DFT results

Formula & Symmetry & Functional & net spin moment [μB/atom] \\
\hline
Hf2N2S & P-3m1 & DFT (PBE) & 0.0 \\